Simulation summary

tetragonal CuN3 in I41/amd, (310) facet by r²SCAN+rVV10 (remark: perhaps lowered by a distortion) → surface energy 0.16 J/m²